formula	symmetry	case	theory	result
NiCu2	P-3m1	(10-10)-oriented surface, 10.8 Å thick	r²SCAN+rVV10	D(E) averaged from about 0.2 eV below to about 0.2 eV above EF 0.652 states/eV per atom
AlB2-type yttrium diboride	P6/mmm	substitutional Se impurity at the B site, substitution level 1/36	r²SCAN	D(E) averaged from about 0.4 eV below to about 0.4 eV above EF 0.285 states/eV per atom
MgTiPtPd	F-43m	neutral Pt-on-Pd antisite, 32-atom cell	r²SCAN	D(E) averaged from about 0.4 eV below to about 0.4 eV above EF 0.707 states/eV per atom
Ba3Zn2NiO6	C2	-	GGA-PBEsol	incompressibility 92 GPa
GeSi7C7Sn	R3m	-	r²SCAN	D(E) averaged from about 0.4 eV below to about 0.4 eV above EF 0.086 states/eV per atom
L12 FePd3	-	substitutional Mo impurity at the Fe site, substitution level 1/8	MS-PBEl	D(E) averaged from about 0.4 eV below to about 0.4 eV above EF 0.811 states/eV per atom; spin polarisation in the vicinity of the Fermi level -38.41 %; largest atomic spin magnetic moment 3.538 μ_B
Mo3SeS3Te2	Cm	-	HSE	theoretical energy gap 1.10 eV
lanthanum yttrium sulfide	P21/m	(0 0 1)-oriented surface, 15.6 Å thick	PET-OMAD-S (machine-learned potential)	specific surface energy 0.35 J/m^2